{"formula": "TlGeS3", "sg": "P-31m", "xc": "rev-vdW-DF2", "remark": "without LO-TO splitting", "ω_max(Γ) [cm-1]": 362}
{"formula": "V3In", "sg": "P4/mmm", "xc": "PBEsol", "electronic DOS in a window of about ±0.2 eV centered on the Fermi energy [states/eV per atom]": 0.659, "mean carrier speed at the Fermi energy [10⁵ m/s]": 2.725, "Voigt–Reuss–Hill shear modulus [GPa]": 76.10, "modulus of elasticity (Hill average) [GPa]": 196.3, "elastic stiffness c11 [GPa]": 265.7, "elastic stiffness c12 [GPa]": 101.1}
{"formula": "XeC2O4F2", "sg": "C2/m", "xc": "LDA", "remark": "doubtful", "direction-averaged hole mass m_h (harmonic mean) [m_0]": 2.862}
{"formula": "MnNi3Te2Se2", "sg": "Cmm2", "xc": "vdW-DF-cx", "remark": "doubtful: it includes the strain energy of another functional's geometry", "formation energy per atom [eV atom⁻¹]": -0.22}
{"formula": "Zn4SSe3", "sg": "Amm2", "case": "-1.5% uniaxial deformation along [010], cell otherwise fixed", "xc": "LMBJ", "direction-averaged hole mass m_h (harmonic mean) [m_0]": 0.429}
{"formula": "bcc argon", "sg": "Im-3m", "xc": "WC", "electron band mass [m_0]": 0.62, "measured": "Ar (solid, Fm-3m): electron mass = 0.45 m_e (from Wannier series of methyl iodide impurity, impurity absorption spectra)"}
{"formula": "CaOF", "sg": "C2/m", "xc": "LDA", "remark": "doubtful: it includes the strain energy of another functional's geometry", "formation energy per atom [eV atom⁻¹]": -3.23}
{"formula": "intermetallic Ta3Cu2Al4", "sg": "C2/m", "xc": "vdW-DF-cx", "electronic DOS in a window of about ±0.2 eV centered on the Fermi energy [states/eV per atom]": 0.610}
{"formula": "lanthanum nickel palladium nitride La4NiPdN4", "sg": "Cmmm", "case": "(001) biaxial strain, ε = +3.6%", "xc": "PBEsol", "cell volume per atom [Å³/atom]": 17.8}
{"formula": "AlGa2NiIr2Ti3", "sg": "Amm2", "xc": "PBEsol", "formation energy per atom [eV atom⁻¹]": -0.78}
{"formula": "Mg6Pb2Se4Te3S", "sg": "Fmm2", "case": "-3% (001) biaxial strain, out-of-plane dimension fixed", "xc": "r2SCAN", "calculated band gap E_g [eV]": 1.46}
{"formula": "Al6PSb5", "sg": "Pmmm", "case": "under 1.5 GPa pressure", "xc": "r2SCAN", "distance from phosphorus to the furthest atom in its first coordination sphere [Å]": 2.600, "relative change in volume ΔV/V_0 [%]": -2.681}
{"formula": "2H-tantalum disulfide", "case": "+1.2% uniaxial deformation along [1-100]", "xc": "HSEsol+SOC", "calculated band gap E_g [eV]": 0.00}
{"formula": "NaInHfF6", "sg": "P312", "case": "+3% biaxial strain in the (10-10) plane", "xc": "r2SCAN", "remark": "doubtful", "direction-averaged hole mass m_h (harmonic mean) [m_0]": 1.854}
{"formula": "tantalum platinum telluride TaPtTe5", "sg": "Cmcm", "case": "(010) biaxial strain, ε = +1.5%", "xc": "LDA", "electronic DOS in a window of about ±0.4 eV centered on the Fermi energy [states/eV per atom]": 0.317}
{"formula": "yttrium carbide Y3C2", "sg": "R-3m", "xc": "LDA", "remark": "doubtful: it includes the strain energy of another functional's geometry", "formation energy per atom [eV atom⁻¹]": -0.30}
{"formula": "Mo2Ag2NiAl3", "sg": "P4mm", "xc": "WC", "total magnetic moment per atom [Bohr magnetons per atom]": 0.13}
{"formula": "Sn5S2Se2Te", "sg": "R3m", "xc": "PET-OMat-S (machine-learned potential)", "formation energy per atom [eV atom⁻¹]": -0.40}
{"formula": "copper silver oxide Cu3AgO4", "sg": "Pmmm", "xc": "r2SCAN", "density ρ [g cm⁻³]": 6.482, "mean NN distance [Å]": 1.942, "lattice parameter a [Å]": 3.079, "lattice parameter b [Å]": 5.312, "length of lattice vector c [Å]": 5.677}
{"formula": "C6H14As4O4Te2", "sg": "P-1", "xc": "rVV10", "formation energy per atom [eV atom⁻¹]": -0.06}
{"formula": "intermetallic YHf4Co5", "sg": "P4/mmm", "xc": "PET-OMat-S (machine-learned potential)", "K_0 [GPa]": 131}
{"formula": "Cs2GeClBr3", "sg": "Immm", "case": "-2% biaxial strain in the (001) plane", "xc": "HSE06", "calculated minimum direct band gap [eV]": 1.766, "direction-averaged hole mass m_h (harmonic mean) [m_0]": 0.176, "energy difference ΔE with respect to the unstrained lattice [meV atom⁻¹]": 4.455, "avg. in-plane stress (+ = tension) [GPa]": -0.952}
{"formula": "sodium bismuth sulfide", "sg": "R-3m", "xc": "PBEsol", "density ρ [g cm⁻³]": 5.243, "mean NN distance [Å]": 2.841, "lattice parameter a [Å]": 4.013, "length of lattice vector c [Å]": 20.17, "mean bond length between the Na site and its 6 nearest neighbours [Å]": 2.907}
{"formula": "D022 niobium trialuminide", "case": "[100]–[001] shear strain: +2.25%", "xc": "HISS", "electronic DOS in a window of about ±0.2 eV centered on the Fermi energy [states/eV per atom]": 0.113, "energy difference ΔE with respect to the unstrained lattice [meV atom⁻¹]": 3.049, "shear stress component [GPa]": 2.785}
{"formula": "zinc manganese oxide Zn3MnO4", "sg": "Pmmm", "xc": "TASK", "max. atomic spin moment m_s [μ_B]": 4.495}
{"formula": "manganese pyrophosphate", "sg": "P21/c", "xc": "SCAN", "electron band mass [m_0]": 0.44}
{"formula": "Au7Ag2", "sg": "P-31m", "xc": "PBEsol", "frequency of the lowest Γ-point optical mode (negative values denote imaginary frequencies) [cm-1]": 46.64}
{"formula": "intermetallic NbMnPtAl", "sg": "F-43m", "xc": "OFR2", "total magnetic moment per atom [Bohr magnetons per atom]": 0.19}
{"formula": "In3N2P", "sg": "Cmc21", "xc": "HSE06", "calculated minimum direct band gap [eV]": 0.984, "direction-averaged hole mass m_h (harmonic mean) [m_0]": 0.215}
{"formula": "intermetallic Ni3AuInBi", "sg": "P-6m2", "case": "constrained to the Ni3CuInBi lattice", "xc": "OFR2", "electronic DOS in a window of about ±0.2 eV centered on the Fermi energy [states/eV per atom]": 0.485}
{"formula": "CaIn2Te4", "sg": "I422", "case": "-1.5% biaxial strain in the (001) plane", "xc": "HSE06", "lattice parameter a [Å]": 8.110, "length of lattice vector c [Å]": 7.117, "density ρ [g cm⁻³]": 5.535, "mean NN distance [Å]": 2.897, "shortest In–neighbor distance in the first coordination shell [Å]": 2.806, "distance from indium to the furthest atom in its first coordination sphere [Å]": 2.806}
{"formula": "silver iron manganese selenide AgFe4MnSe8", "sg": "F-43m", "xc": "SCAN+rVV10", "remark": "not the ground state", "calculated band gap E_g [eV]": 0.00}